First-principles data

Within DFT-PBEsol, Ag on the Mg site in MgTi₃C [Pm-3m] (1 in every 7 substituted) is found to have an electronic density of states near the Fermi level (within about 0.4 eV) of 0.664 states/eV per atom. Within vdW-DF3-opt2, MgPd₃Au₁₂ [P4/mmm] is found to have an electronic density of states near the Fermi level (within about 0.4 eV) of 0.332 states/eV per atom. A neutral Al vacancy defect (site 2 of 2) in ordered Sc₃Ga₀.₂₅Al₀.₇₅ [P4/mmm] (32-atom supercell) was studied in r2SCAN+SOC, where its electronic density of states near the Fermi level (within about 0.4 eV) equals 1.429 states/eV per atom. Si on the Al site in Ti₃ZnAl₂ [P4/mmm] (1 in every 18 substituted) was studied in DFT (LDA), where its electronic density of states near the Fermi level (within about 0.4 eV) equals 0.913 states/eV per atom. Within SOGGA, Zr₂Co₃Si₄ [P2₁/c] is found to have an electronic density of states near the Fermi level (within about 0.4 eV) of 0.559 states/eV per atom. Within r2SCAN-L, a neutral Mg antisite on the Cu site (site 3 of 3) in Mg₄IrCu₃ [P4/mmm] (32-atom supercell) is found to have an electronic density of states near the Fermi level (within about 0.4 eV) of 0.379 states/eV per atom. Zn on the Au site (site 4 of 5) in Pt₃Au₁₂Ag [P4/mmm] (1 in every 24 substituted) was studied in DFT-HSE06, where its electronic density of states near the Fermi level (within about 0.4 eV) equals 0.242 states/eV per atom. Fe₃IrSi₄ [R3] was studied in BEEF-vdW, where its electronic density of states near the Fermi level (within about 0.4 eV) equals 0.704 states/eV per atom, its spin polarization near the Fermi level equals -25.71 % and its maximum spin magnetic moment on a single atom equals 0.995 Bohr magnetons. Cu on the Ga site in Pt₄GaSi [P4/mmm] (1 in every 4 substituted) was studied in DFT-PBEsol, where its electronic density of states near the Fermi level (within about 0.4 eV) equals 0.285 states/eV per atom. Within DFT-PBEsol, Nb₃GaC₂ [P6₃/mmc] is found to have an electronic density of states near the Fermi level (within about 0.4 eV) of 0.305 states/eV per atom. A neutral O interstitial in RuCo₂Ni [P4/mmm] (32-atom supercell) was studied in r2SCAN+rVV10, where its electronic density of states near the Fermi level (within about 0.4 eV) equals 0.792 states/eV per atom, its spin polarization near the Fermi level equals -29.89 %, its total spin moment per cell equals 49.73 Bohr magnetons and its maximum spin magnetic moment on a single atom equals 2.130 Bohr magnetons. Within MS-PBEl, TaVB₃ [Cmcm] is found to have an electronic density of states near the Fermi level (within about 0.4 eV) of 0.311 states/eV per atom. A neutral W vacancy (site 1 of 5) in W5Mo3 [Pmm2] (32-atom cell) was studied in r2SCAN+SOC, where its electronic density of states near the Fermi level (within about 0.4 eV) equals 0.488 states/eV per atom. Within DFT (LDA), CrIr₄Rh₂Pd [P-4m2] is found to have an electronic density of states near the Fermi level (within about 0.4 eV) of 1.069 states/eV per atom, a spin polarization near the Fermi level of 6.12 % and a maximum spin magnetic moment on a single atom of 0.840 Bohr magnetons. A neutral Pd vacancy in Pd2AuBi4 [R-3m] (28-atom cell) was studied in DFT-PBEsol, where its electronic density of states near the Fermi level (within about 0.4 eV) equals 0.441 states/eV per atom. Sn on the Ta site in Zr₂TaRh [P4/mmm] (1 in every 8 substituted) was studied in DFT-HSE06, where its electronic density of states near the Fermi level (within about 0.4 eV) equals 0.696 states/eV per atom. Cl on the Se site (site 4 of 4) in TaW₃S₄Se₄ [Cm] (1 in every 8 substituted) was studied in SCAN+rVV10, where its electronic density of states near the Fermi level (within about 0.4 eV) equals 0.170 states/eV per atom. Mo2GeSi3 [P4mm] was studied in DFT-PBEsol, where its electronic density of states near the Fermi level (within about 0.4 eV) equals 0.147 states/eV per atom. Ni on the Ag site (site 2 of 3) in Ag₅Cu₄ [C2/m] (1 in every 20 substituted) was studied in DFT-PBEsol, where its electronic density of states near the Fermi level (within about 0.4 eV) equals 0.326 states/eV per atom. A neutral Ni vacancy defect (next to 8 Al and 6 Ni) in Ni₃CuAl₂ [P4/mmm] (24-atom supercell) was studied in BLYP (remark: doubtful: the average over energy may be far from the value at the Fermi level itself, and can even change the other way), where its electronic density of states near the Fermi level (within about 0.4 eV) equals 0.452 states/eV per atom. In substituting for Au (site 1 of 3) in La2Au4Ga3Si [C222] (1 in 12) was studied in DFT-r2SCAN, where its electronic density of states near the Fermi level (within about 0.4 eV) equals 0.429 states/eV per atom. Within vdW-DF3-opt2, ZrPtGa₂ [Pnma] is found to have an electronic density of states near the Fermi level (within about 0.4 eV) of 0.263 states/eV per atom. Within DFT-r2SCAN, Pb substituting for Ag in AgAl6 [R-3m] (1 in 4) is found to have an electronic density of states near the Fermi level (within about 0.4 eV) of 0.335 states/eV per atom. A neutral Nb vacancy defect in Ta₂NbWS₈ [P3m1] (48-atom supercell) was studied in rVV10, where its electronic density of states near the Fermi level (within about 0.4 eV) equals 0.484 states/eV per atom.